Calculated properties

With r2SCAN+D3(BJ)-ATM, we obtain for tetragonal Rh2PdZn3 (space group P4/mmm, #123) (at 4 GPa) an average volume per atom of 13.1 Å³ per atom. Calculations on cubic Co2AlSi (space group Fm-3m, #225) (+1.6% biaxial strain in the (110) plane, other dimensions held) with PBEsol yield an electronic density of states near the Fermi level (within about 0.2 eV) of 0.362 states/eV per atom, an average Fermi velocity of 4.967 10⁵ m/s, a spin polarisation in the vicinity of the Fermi level of 40.27 %, a maximum local spin moment of 0.609 μ_B, a ΔE vs. the undeformed cell of 8.444 meV atom⁻¹ and a mean in-plane stress σ_∥ (positive = tensile) of 7.588 GPa. Calculations on tetragonal Ga2AlPSb2 (space group I-4m2, #119) (on the lattice of Ga2AlAsSb2) with PET-OMat-S (machine-learned potential) (remark: without LO-TO splitting) yield an ω_max(Γ) of 233 cm-1. Calculations on Cd2Zn3S2Se3 (space group R3m) (-1% biaxial strain in the (11-20) plane) with HSE06 yield a computed minimum direct band gap of 1.765 eV, a ΔE vs. the undeformed cell of 1.616 meV atom⁻¹ and a mean in-plane stress σ_∥ (positive = tensile) of -1.080 GPa. Calculations on InGa3SbAs3 (space group Pm) with r2SCAN (remark: without LO-TO splitting) yield an ω_max(Γ) of 248 cm-1. With PET-OMat-S (machine-learned potential), we obtain for cubic NaLi2P (space group Fm-3m, #225) a bulk modulus K of 39 GPa. With r2SCAN, we obtain for orthorhombic Al2In2PAsSb2 (space group Fmm2, #42) (+2% uniaxial strain along [100]) a ΔE vs. the undeformed cell of 2.917 meV atom⁻¹ and a longitudinal stress in uniaxial tension (+) or compression (−) of 1.654 GPa. With HSE06, we obtain for ZnWSe4 (space group C2/c) (at 1.5 GPa) (remark: doubtful: the average over energy may be far from the value at the Fermi level itself, and can even change the other way) an electronic density of states near the Fermi level (within about 0.4 eV) of 0.192 states/eV per atom. With r2SCAN, we obtain for Co5PtCu6 (space group P-62m) an average volume per atom of 11.7 Å³ per atom. With HSE06, we obtain for CdHgZn2Te4 (space group Cm) a computed band gap of 1.23 eV. Calculations on inverse perovskite Ca3SnO (+1.5% biaxial strain in the (111) plane, other dimensions held) with HSE06 yield a nearest-neighbor distance averaged over all atoms of 2.637 Å, a shortest center-to-vertex distance in the Sn coordination polyhedron of 3.431 Å and a maximum first-shell Sn–neighbour separation r_max of 3.465 Å. Calculations on Pb2Ge7Si3 (space group P3m1) with PBEsol yield a bulk modulus K of 60 GPa.